formula; symmetry; system; theory; remark; result
Si; -; tantalum in an interstitial position, charge 0, spin 1/2, about C3v symmetry, nucleus: Si with 4 Si at 2.32 to 2.35 Å, 4.84 Å from the atom with the most spin; PBEsol on HSE06 geometries; sensitive to the k-mesh; Voronoi spin population of the atom 0.027 electrons
α-In2Se3 bilayer with outward-facing fourfold-coordinated sides along the AbBcA BaCcB → AbBcA CbAaC sliding path; -; ε_biaxial = +2%, registry given bottom first, anions in caps; DFT-LDA; not checked against measurements; "lattice constant (fixed at the monolayer value under this strain) 4.061 Å; change in the electrostatic potential rise from the vacuum below to the vacuum above -86.1 mV; switchable 2D polarization (half the absolute change in out-of-plane dipole moment per unit area) 0.381 pC/m; maximum lateral force per unit area during interlayer sliding 443 MPa; monolayer (1L) 2D stiffness C11 63.7 N/m; monolayer (1L) 2D stiffness C12 23.2 N/m"
α-quartz SiO2(10-10) with 7.6 vicinal silanols per nm²; -; "C atom (in C3H9Si; bonded to 3 H and Si; one of 3 alike) of the adsorbed product of the step O-H* + SiMe3(NMe2) → O-SiMe3* + HNMe2, adsorbed at a surface density of 0.76 × 10¹⁴ per cm²"; r²SCAN on r²SCAN+rVV10 geometries; the product may have lower forms; "ground-state QTAIM charge of C -0.79 e; Bader charge on C in the core-hole state, including the charge of the hole -1.43 e; number of electrons gained by the adsorbate on core-hole formation from Bader analysis, which overestimates the charge transfer 0.08; full span of initial-state C 1s XPS shifts within the set of like atoms (highest − lowest) 0.18 eV"
clean (110) surface of RuAl; -; "surface Al atom (bonded to 6 Ru and 2 Al, and to F of the adsorbate; 0.1 Å above the adsorbate-free surface's top heavy atom; one of 2 alike) beside reacted XeF2 (split into Xe (on Ru), F (on Al) and F (on Al and Ru)), adsorbed at a surface density of 1.00 × 10¹⁴ per cm²"; RPBE ΔSCF on r²SCAN+rVV10 geometries; "its lab check passed, but had no case like this; other products may be lower"; ΔBE(Al 2p3/2) vs. the substrate peak 0.63 eV
amorphous oxide with a metal composition of In:Ga:Zn = 2:1:1; -; "O atom (bonded to 2 Ga and 2 Zn; 2.86 Å from the defect) at an O vacancy holding one H (charge +1; as H on metal; the missing O was bonded to 1 Ga and 2 Zn; nearest metals Ga at 1.9 Å, Zn at 2.0 Å, Zn at 2.8 Å, Zn at 3.0 Å and Zn at 3.3 Å)"; LAK on r²SCAN geometries; "such values missed their lab check; a learned potential made the glass; the sign means little, as η is near 1"; ¹⁷O quadrupolar coupling constant C_Q 2.11 MHz
scandium–yttrium neutral-atom pair in isolation; -; lowest state found, referenced to the free atoms; scalar-relativistic Hartree-Fock; not checked against measurements; "interatomic potential at 0.25 Å 8728.9 eV; interatomic potential at 0.3 Å 5756.7 eV; interatomic potential at 0.35 Å 4005.4 eV; interatomic potential at 0.4 Å 2753.9 eV; interatomic potential at 0.45 Å 1957.4 eV; interatomic potential at 0.5 Å 1440.2 eV"
substitutional Al at the Ni site 0.1 Å below the Ni/Si-terminated NiSi(010) surface; -; b < a < c setting; r²SCAN+rVV10 on rescaled rev-vdW-DF2 geometries; the same calculation in rev-vdW-DF2 missed its lab check on pure metals; "E_sub (Al from Al(s), Ni to FM Ni(s)) 0.36 eV; segregation energy relative to the equivalent site 5.0 Å below the surface (negative if this site is favored) -1.75 eV"
the gas-phase reaction TeEt2 → TeHEt + C2H4; -; -; ωB97M-V//PBE0-D3(BJ); "not checked against measurements; spin-contaminated"; "enthalpy of activation at 298 K (one step) 255.0 kJ/mol; one-step activation free energy at 298 K and 1 bar 252 kJ/mol; one-step activation free energy at 500 K and 1 bar 250 kJ/mol; one-step activation free energy at 700 K and 1 bar 248 kJ/mol"
dicobalt hexacarbonyl tert-butylacetylene adsorbed on β-Si3N4(0001) with 6.0 NH2 and 6.0 NH per nm²; -; associative (non-dissociative) adsorption at 0.67 nm⁻²; RPBE-D3//r²SCAN+rVV10; not checked against measurements; adsorption energy, defined as E(adsorbate/surface) − E(surface) − E(free adsorbate) -0.90 eV
Si2ON2; Cmc21, #36; molybdenum in an interstitial position; HSE06 hybrid DFT; "a lower state may be missing; less sure for a partly filled d or f shell; a charge may not be stable; the host's gap may be too narrow; this method missed its lab check"; "(+/0) donor level above the valence band 4.11 eV; (+/0) donor level below the conduction band 2.48 eV; (0/-) acceptor level above the valence band 4.21 eV; (0/-) acceptor level below the conduction band 2.39 eV"
Al substituting for one Ru atom 2.3 Å beneath the stepped Ru(10-15) surface; -; -; r²SCAN+rVV10 on rescaled rev-vdW-DF2 geometries; the same calculation in rev-vdW-DF2 missed its lab check on pure metals; "E_f(Al_Ru) with respect to solid Al and Ru -1.17 eV; segregation energy relative to the equivalent site 3.9 Å below the surface (negative if this site is favored) -0.36 eV"
HI adsorbed on Al/Ni-terminated NiAl(110) precovered with 10.7 O per nm²; -; 0.94 nm² cell; optB88-vdW//rev-vdW-DF2; "the same calculation in rev-vdW-DF2 missed its lab check on clean surfaces; the surface itself rearranges; an adsorbed state may be short-lived; it binds differently on the clean surface"; change in adsorption energy relative to the clean surface (positive = weaker binding) 0.09 eV
W single atom on pristine 1H-phase MoS2 monolayer, free-standing; -; -; RPBE on r²SCAN+rVV10 geometries; "not checked against measurements; a trap on the path costs more to leave; assumes that the spin changes freely"; barrier to cross the sheet from its landing position 1.59 eV
amorphous InGaZnO4 of low density (5.53 g/cm³); -; "Zn atom (bonded to 4 O; 2.62 Å from the defect) at interstitial H (charge -1; as H on metal; nearest metals Ga at 1.6 Å, In at 2.5 Å, In at 2.5 Å, Zn at 2.6 Å and Ga at 2.6 Å)"; r2SCAN meta-GGA; "not checked against measurements; a learned potential made the glass; usually not the lowest form at this charge; without the cell's charged background, about 0.2 eV higher per unit of positive charge; with the core hole its sign may differ"; "initial-state Zn 1s core-level binding energy shift relative to the Zn average in the defect-free film 0.18 eV; Zn 1s binding energy shift in the initial-state approximation, relative to the same atom without the defect -0.50 eV"
amorphous oxide with a metal composition of In:Ga:Zn = 4:1:1; -; O atom (of those within 4 Å) whose 1s level changes most at an O vacancy (charge +2); HSE06 on r²SCAN geometries; "such values missed their lab check; a learned potential made the glass; some sites include a lasting rearrangement of the glass"; "mean magnitude of the ¹⁷O quadrupolar coupling constant C_Q over 16 sites 4.28 MHz; minimum magnitude of the ¹⁷O quadrupolar coupling constant C_Q over 16 sites 1.89 MHz; max abs(C_Q) of ¹⁷O over 16 sites 6.64 MHz; site-to-site variation in the absolute ¹⁷O quadrupole coupling constant C_Q (1σ, 16 sites) 1.39 MHz; average magnitude of C_Q = e²qQ/h for ¹⁷O over the 3 sites with a bonding environment of 2 In and 1 Ga 5.21 MHz; size of the quadrupole coupling C_Q of ¹⁷O (mean over the 3 sites where it's bonded to 2 In, 1 Ga and 1 Zn) 3.18 MHz"
clean ZnO(10-10) surface (wurtzite, B4); -; reaction HfCl4 → HfCl3* + Cl* (dissociative adsorption), 1.34 nm² slab cell; transition-state theory on ωB97M-V//r²SCAN+rVV10; r2SCAN+rVV10 missed its lab check on barriers; "log10 k_ads→TS (k in s⁻¹) at 100 °C 7.6; log10 k_ads→TS (k in s⁻¹) at 200 °C 8.8; log10 k_ads→TS (k in s⁻¹) at 300 °C 9.5; log10 k_ads→TS (k in s⁻¹) at 400 °C 10.0"